r2SCAN ΔSCF on r2SCAN+rVV10 geometries run on pristine Ru(0001), C atom (bonded to H and C, and to 3 Ru of the surface) of intact adsorbed dicobalt hexacarbonyl tert-butylacetylene, at a coverage of 0.63/nm² (remark: not checked against measurements; partly dissociated, with a bond stretched by over 18%) finished: core-level C 1s binding-energy shift (relative to C bonded to H, C and 2 Co in gaseous CCTBA, after adding the adsorbate-free surface's work function) = -1.16 eV, initial-state part of the C 1s shift (relative to C bonded to H, C and 2 Co in gaseous CCTBA, after adding the adsorbate-free surface's work function) = 1.14 eV, final-state (screening) part of the C 1s shift (relative to C bonded to H, C and 2 Co in gaseous CCTBA, after adding the adsorbate-free surface's work function) = -2.30 eV
r2SCAN+rVV10 run on otherwise H-covered 3C-SiC(001)-2×1, reaction NH3(g) → NH2* + H* (dissociative adsorption) at the two atoms of one dimer (bare Si and bare Si), 1.52 nm² cell (remark: not checked against measurements) finished: adsorption energy before reaction, E(adsorbed) − E(separated) = -1.79 eV, reaction energy ΔE, separated reactants → product = -3.50 eV
DFT-PBEsol run on yttrium-doped AlN, hexagonal BN-like polymorph with planarity enforced, 8.33% cation-site doping, lattice-matched in plane to wurtzite (0001), biaxially strained by +1%, one SQS supercell (Al44Y4N48) (remark: not checked against measurements) finished: a-axis lattice constant = 3.206 Å, unit-cell dimension along the c axis = 4.450 Å
rev-vdW-DF2 run on surface-bound S atom on the Si-terminated NbSi2(10-12) slab, S at 1.0 at./nm², strongest binding site (remark: this method missed its lab check on pure metals) finished: adsorption energy of S relative to H2S(g) − H2(g) (negative = exothermic) = -2.22 eV
DFT-r2SCAN run on Cl substituting for Al at the Σ5 (310)[001] symmetric tilt grain boundary in CsCl-type RhAl, substituting for Al 1.2 Å from the boundary plane, one solute atom per 0.84 nm² (remark: not checked against measurements) finished: solute segregation energy, referenced to a substitutional site in bulk RhAl (negative values favour segregation) = -1.33 eV
DFT-r2SCAN run on amorphous In-Zn oxide (In:Zn = 5:1), O atom (bonded to 2 In and 2 Zn; 3.35 Å from the defect) at an O vacancy (charge +2; the missing O was bonded to 2 In and 2 Zn; nearest metals Zn at 2.3 Å, In at 2.4 Å, In at 2.4 Å, Zn at 2.7 Å and In at 3.8 Å) (remark: not checked against measurements; a learned potential made the glass; without the cell's charged background, about 0.2 eV higher per unit of positive charge; with the core hole its sign may differ) finished: ΔEB(O 1s, initial state) with respect to the pristine-film O average = 1.01 eV, defect-induced initial-state shift in the O 1s binding energy of the same atom = 0.42 eV
r2SCAN+rVV10 run on bare (0001)-oriented slab of hexagonal La2O3, O atom (in CHO2; bonded to C, and to La of the surface; accepting an H bond from O) of reacted HCOOH (split into CHO2 (on La) and H (on O)), at a coverage of 0.83/nm² (remark: other products may be lower) finished: length of the O–C bond = 1.25 Å, oxygen–lanthanum bond distance to the surface = 2.54 Å, H···A contact length of the accepted hydrogen bond (D = O) = 2.23 Å, height relative to the topmost heavy atom of the surface before adsorption = 1.9 Å
ωB97M-V//ωB97X-D3(BJ) run on homogeneous gas reaction in which SiHCl3 and SnCl4 swap ligands to yield SiCl4 and SnHCl3 finished: ratio of the Eckart tunneling-corrected to the uncorrected rate constant for the highest TS at 100 °C = 1, ratio of the Eckart tunneling-corrected to the uncorrected rate constant for the highest TS at 200 °C = 1, ratio of the Eckart tunneling-corrected to the uncorrected rate constant for the highest TS at 300 °C = 1, ratio of the Eckart tunneling-corrected to the uncorrected rate constant for the highest TS at 400 °C = 1
RPBE//rev-vdW-DF2 run on reaction 1/3 [CuI]3(g) + SiH(CH3)3(g) → Cu(s) + SiI(CH3)3(g) + 1/2 H2(g) (remark: this method missed its lab check, putting depositions too far uphill) finished: ΔEel for the reaction = -0.42 eV, thermodynamic driving force as ΔG of reaction at 200 °C, each gas at 1 bar = -0.40 eV, thermodynamic driving force as ΔG of reaction at 300 °C, each gas at 1 bar = -0.39 eV, thermodynamic driving force as ΔG of reaction at 400 °C, each gas at 1 bar = -0.39 eV
DFT-HSE06 run on amorphous Ga-Zn oxide (Ga:Zn = 5:1), O vacancy with two H 2.3 and 2.4 Å away (charge +1; as H2; the missing O was bonded to 3 Ga; the metals nearest to the vacant site are Ga at 1.7 Å, Ga at 2.6 Å, Ga at 2.8 Å, Ga at 2.9 Å and Ga at 3.4 Å) (remark: not checked against measurements; a learned potential made the glass) finished: energy relative to the average of the two neighboring charge states (positive if this form is never stable) = 1.34 eV
PW6B95-D3(BJ)//ωB97X-D3(BJ) run on gas-phase abstraction W((CH3)3CN)2(N(CH3)2)2 + CH3 → W(CH3C(CH2)(CH3)N)((CH3)3CN)(N(CH3)2)2 + CH4 (remark: the same calculation in ωB97M-V missed its lab check on transition metals' reaction enthalpies) finished: enthalpy change of the reaction at 298 K = -13.2 kJ/mol
RPBE//rev-vdW-DF2 run on SiH3CH3* dissociating into CH3* and SiH3* on Si-terminated RhSi (MnP type) (011) (indexed with b < a < c) precovered with 12.6 Si per square nanometre, periodic surface cell of 1.58 square nanometres (remark: the search may have missed a lower arrangement of the layer) finished: reverse barrier referenced to the products adsorbed separately = 2.52 eV, transition-state energy referenced to the vapour-phase reactant = 1.94 eV